Calculations on trigonal Fe2Pt7 (space group P-31m) (+0.5% strain applied along the [0001] axis) with DFT (PBEsol) yield a net magnetic moment of 0.9 μB/atom.